Computed values

| compound | symmetry | case | method | averaged surface energy E_surf [J m-2] | mean surface stress (fxx + fyy)/2 (tension positive) [N/m] |
|---|---|---|---|---|---|
| Nb2FeB2 | P4/mbm, no. 127 | (110) surface, half a plane of B termination above Nb and, on the other side, half a plane of B termination above Nb2B2 | DFT-r2SCAN | 3.51 | 3.2 |
| La3In5 | Cmcm, no. 63 | (001) surface, half a plane of In termination above 2 La and, on the other side, half a plane of In termination above LaIn3 | DFT-r2SCAN | 1.03 | 0.5 |